{"compound": "In4NPAs2", "space_group": "R3m", "method": "PET-MAD-S 1.6 (machine-learned potential)", "min. optical phonon freq. at Γ (imag. as negative) [cm^-1]": 35.20}
{"compound": "Pb2HfTiO6", "space_group": "Pmm2", "method": "PBEsol", "E_form [eV per atom]": -2.53}
{"compound": "In₂GaP₃", "space_group": "No. 156", "system": "+1% (0001) biaxial strain", "method": "PBEsol", "calculated band gap [eV]": 0.49}
{"compound": "Sr₂NdIn", "space_group": "No. 225", "method": "PBE", "atomic volume [Å^3/atom]": 37.9}
{"compound": "GeSiC₂", "space_group": "No. 160", "system": "-0.5% (112̄0) biaxial strain", "method": "optB88-vdW", "atomic volume [Å^3/atom]": 11.3}
{"compound": "Ni₄As₃Bi", "space_group": "No. 25", "method": "MACE-MPA-0 (machine-learned potential)", "isotropic shear modulus μ (Hill approximation) [GPa]": 39.07, "Young's modulus (Voigt–Reuss–Hill average) [GPa]": 105.5, "ν_VRH": 0.351, "longitudinal wave velocity of the polycrystalline aggregate [km/s]": 4.398, "polycrystalline shear wave velocity [km/s]": 2.109, "θ_D^el [K]": 281.4}
{"compound": "BaSrZr2O6", "space_group": "Amm2", "method": "SevenNet-l3i5 (machine-learned potential)", "min. optical phonon freq. at Γ (imag. as negative) [cm^-1]": -35.88}
{"compound": "Zn₅Hg₂SeTe₆", "space_group": "No. 44", "method": "HSE06", "calculated lowest direct bandgap [eV]": 1.280}